Computed values

monoclinic TlUO3Cl (P2_1/m) / r2SCAN+rVV10 / electron density-of-states effective mass 23 mₑ / CB effective density of states at 300 K 2.7e+21 cm⁻³ / ΔE to next CB 0.00 eV / m_h 4.3 mₑ / DOS effective mass m*_DOS (holes) 3.6 mₑ / N_V (300 K) 1.7e+20 cm⁻³
tetragonal SrMnSi (P4/nmm) / r2SCAN meta-GGA / ΔH_f -0.46 eV atom⁻¹
monoclinic La4GePSe2 (P2/m) / r2SCAN+rVV10 / mean atomic volume 28.8 Å^3/atom
monoclinic KNaSe5 (Cm) / r2SCAN+rVV10 shifted to the HSE06 gap / computed absorption onset relative to the band gap 0.47 eV / direct absorption onset at α = 10 μm⁻¹ 1.96 eV / direct contribution to the absorption coefficient at 589 nm 17 per μm / theoretical maximum power conversion efficiency of a 0.5 μm thick solar cell from direct absorption 19.3 %
tetragonal NbPdZn2 (P4/mmm) / r2SCAN meta-GGA / density of states at the Fermi energy 0.39 per eV per atom
Y3Rh8Cu (R3m) / r2SCAN meta-GGA / mean atomic volume 17.0 Å^3/atom
triclinic SnC5ONH4SCl (P-1) / r2SCAN+rVV10 / ⟨V_Bader⟩(N) 9.4 Å^3 / ⟨V_Bader⟩(H) 6.0 Å^3 / ⟨V_Bader⟩(Sn) 27.4 Å^3 / ⟨V_Bader⟩(C) 10.3 Å^3 / ⟨V_Bader⟩(O) 14.7 Å^3 / ⟨V_Bader⟩(S) 26.9 Å^3
tetragonal SrEuAg2Te2F2 (P4mm) / r2SCAN meta-GGA / conduction-band effective mass parallel to the ab plane 0.24 mₑ / electron effective mass along [001] 0.33 mₑ
TlAg2ICl2 (P21/m) / HSE06 hybrid DFT / computed electronic band gap 3.28 eV
Na3Sr2PaTe6 (C2/m) / r2SCAN+rVV10 / nearest-neighbour Pa–Te distance 3.01 angstrom / nearest-neighbour Na–Te distance 3.18 angstrom / nearest-neighbour Sr–Te distance 3.28 angstrom
trigonal Fe2Co (P-3m1) / r2SCAN meta-GGA / net magnetic moment μ 2.40 Bohr magnetons per atom
monoclinic Ti4Rh2Pd3 (C2/m) / r2SCAN meta-GGA / mean atomic volume 15.1 Å^3/atom